Computed values

the reaction MoBr4* + SiH3* → MoBr3* + SiH3Br* on Mo/Si-terminated tetragonal MoSi2(110) was studied in harmonic transition-state theory on optB88-vdW//rev-vdW-DF2 (remark: the same calculation in rev-vdW-DF2 missed its lab check on barriers), where its lg(k_f/s⁻¹) at 200 °C, site-normalised, unit coverages equals 6.0, its lg(k_f/s⁻¹) at 300 °C, site-normalised, unit coverages equals 7.3, its lg(k_f/s⁻¹) at 400 °C, site-normalised, unit coverages equals 8.2 and its log10 of the reverse reaction rate per site in s⁻¹ at unit coverages and 300 °C equals 11.0.

The band of the skeletal bend at CH bonded to two C and Ru (mixed with the antisymmetric Ru-C stretch of CH bonded to two C and Ru; the lower in wavenumber of 2 such; 2 modes per cell) at the reacting site before the step O-Ru(C5H5)* + HCOOH → O-Ru(O2CH)* + CpH (earlier: RuCp2 binds at O-H and loses Cp as CpH) on (101) surface of α-cristobalite SiO₂ with 4.9 Q³ silanols/nm² (A_cell = 1.6 nm²) was studied in r²SCAN+rVV10 (remark: such values missed their lab check in r2SCAN+rVV10), where its intensity-weighted centroid of the harmonic frequencies equals 584 cm-1 and its harmonic wavenumber with deuterium substituted for hydrogen equals 518 cm-1.

3C-SiC (F-43m) with Pb on 1.56% of the C sites (7.6×10²⁰ cm⁻³) (periodic array of neutral dopants, at the undoped r2SCAN lattice, no spin-orbit coupling) was studied in DFT (r2SCAN) (remark: not checked against measurements), where its dopant-induced energy shift of the lowest-lying state split from the valence-band edge equals -0.131 eV, its spectral weight of the lowest VBM-derived level equals 85 %, its E_v(doped) − E_v(undoped) for the second-lowest sublevel of the split edge equals 1.204 eV and its spectral weight carried by the second-lowest component of the split valence band maximum equals 11 %.

Interstitial C paired with Si substituting for Cu in copper dialuminide (I4/mcm) (θ-type cell of 96 sites, r = 5.62 Å, zero common host neighbours, 4 Al around C) was studied in PBEsol on rescaled r²SCAN geometries (remark: not checked against measurements; the lone Si has another site of nearly the same energy; may not be converged with the k-mesh), where its binding energy of the complex (positive if association is favoured) equals -0.007 eV.